Simulation summary

crystal	theory	remark	O adatom coverage [ML]
O adsorbed on monolayer Rh on Pt(111) after exposure to 300 L of O₂ at 600 K	kinetic Monte Carlo on the mean of r²SCAN and BEEF-vdW	-	0.74
oxygen adlayer formed by exposing Nb(110) to 30 langmuirs of O₂ at 400 K	kinetic Monte Carlo on BEEF-vdW (VASP)	-	0.99
oxygen adlayer formed by exposing Ru(0001) to 30 langmuirs of O₂ at 200 K	kinetic Monte Carlo on BEEF-vdW (VASP)	-	0.77
oxygen adlayer formed by exposing Pd(111) to 3 langmuirs of O₂ at 350 K	kinetic Monte Carlo on PET-MAD (a learned potential)	-	0.49
oxygen on a monolayer of Mo on W(110), after 5 L of O2 at 300 K	kinetic Monte Carlo on BEEF-vdW (VASP)	-	0.65
oxygen adlayer formed by exposing Zr(0001) to 1000 langmuirs of O₂ at 300 K	kinetic Monte Carlo on r²SCAN (VASP)	-	1
oxygen on Mo(110), after 1.35 L of O2 at 350 K	kinetic Monte Carlo on BEEF-vdW (VASP)	-	0.30
oxygen adlayer formed by exposing Ti(0001) to 100 langmuirs of O₂ at 300 K	kinetic Monte Carlo on the mean of r²SCAN and BEEF-vdW	a bulk oxide is more stable	0.99